Simulation summary

| crystal | space group | system | functional | result | lab value |
|---|---|---|---|---|---|
| Ba4TiBi4 | P4_2/nmc, no. 137 | - | r2SCAN+rVV10, harmonic | lowest optical phonon at Γ (negative if imaginary) by r2SCAN 22 cm⁻¹; highest phonon at Γ without the LO shift by r2SCAN 241 cm⁻¹; lowest phonon among the waves that double the cell (negative if imaginary) by r2SCAN 21 cm⁻¹; most imaginary phonon (negative, or 0 if there is none) by r2SCAN 0 cm⁻¹; top of the phonon spectrum by r2SCAN 245 cm⁻¹; mean phonon frequency by r2SCAN 87 cm⁻¹ | - |
| Pb6Zr15N10 | P-3m1, no. 164 | - | r2SCAN, harmonic | lowest optical phonon at Γ (negative if imaginary) by r2SCAN 7 cm⁻¹; highest phonon at Γ without the LO shift by r2SCAN 491 cm⁻¹; lowest phonon among the waves that double the cell (negative if imaginary) by r2SCAN -5 cm⁻¹; top of the phonon spectrum by r2SCAN 497 cm⁻¹ | - |
| Pb8Tb18I18Cl | P-3m1 | element: Cl | r2SCAN+rVV10, harmonic | lowest optical phonon at Γ (negative if imaginary) by r2SCAN 36 cm⁻¹; highest phonon at Γ without the LO shift by r2SCAN 149 cm⁻¹; lowest phonon among the waves that double the cell (negative if imaginary) by r2SCAN 11 cm⁻¹; most imaginary phonon (negative, or 0 if there is none) by r2SCAN 0 cm⁻¹; top of the phonon spectrum by r2SCAN 150 cm⁻¹; mean phonon frequency by r2SCAN 90 cm⁻¹ | - |
| molybdenum trioxide | I23, no. 197 | - | r2SCAN, harmonic | lowest optical phonon at Γ (negative if imaginary) by r2SCAN 76 cm⁻¹; highest phonon at Γ without the LO shift by r2SCAN 1004 cm⁻¹; lowest phonon among the waves that double the cell (negative if imaginary) by r2SCAN 83 cm⁻¹; most imaginary phonon (negative, or 0 if there is none) by r2SCAN 0 cm⁻¹; top of the phonon spectrum by r2SCAN 1027 cm⁻¹; mean phonon frequency by r2SCAN 410 cm⁻¹ | MoO3 (Pnma): highest zone-centre phonon = 1004 cm⁻¹ (298 K, b_u Mo-O stretch, infrared) |
| CsAg2VSe3S | C2, no. 5 | - | r2SCAN+rVV10, harmonic | lowest optical phonon at Γ (negative if imaginary) by r2SCAN 24 cm⁻¹; highest phonon at Γ without the LO shift by r2SCAN 405 cm⁻¹; lowest phonon among the waves that double the cell (negative if imaginary) by r2SCAN 12 cm⁻¹; most imaginary phonon (negative, or 0 if there is none) by r2SCAN 0 cm⁻¹; top of the phonon spectrum by r2SCAN 412 cm⁻¹; mean phonon frequency by r2SCAN 149 cm⁻¹ | - |
| HfTaSi | I4/mmm, no. 139 | - | r2SCAN, harmonic | lowest optical phonon at Γ (negative if imaginary) by r2SCAN 104 cm⁻¹; highest phonon at Γ without the LO shift by r2SCAN 363 cm⁻¹; lowest phonon among the waves that double the cell (negative if imaginary) by r2SCAN 16 cm⁻¹; most imaginary phonon (negative, or 0 if there is none) by r2SCAN 0 cm⁻¹; top of the phonon spectrum by r2SCAN 370 cm⁻¹; mean phonon frequency by r2SCAN 202 cm⁻¹ | - |
| CuHgBeAlTe4 | I-4, no. 82 | - | r2SCAN, harmonic | lowest optical phonon at Γ (negative if imaginary) by r2SCAN 48 cm⁻¹; highest phonon at Γ without the LO shift by r2SCAN 426 cm⁻¹; lowest phonon among the waves that double the cell (negative if imaginary) by r2SCAN 31 cm⁻¹; most imaginary phonon (negative, or 0 if there is none) by r2SCAN 0 cm⁻¹; top of the phonon spectrum by r2SCAN 437 cm⁻¹; mean phonon frequency by r2SCAN 162 cm⁻¹ | - |
| LaPd4AuSi | P4/mmm, no. 123 | - | r2SCAN, harmonic | lowest optical phonon at Γ (negative if imaginary) by r2SCAN 68 cm⁻¹; highest phonon at Γ without the LO shift by r2SCAN 299 cm⁻¹; lowest phonon among the waves that double the cell (negative if imaginary) by r2SCAN 27 cm⁻¹; most imaginary phonon (negative, or 0 if there is none) by r2SCAN 0 cm⁻¹; top of the phonon spectrum by r2SCAN 314 cm⁻¹; mean phonon frequency by r2SCAN 135 cm⁻¹ | - |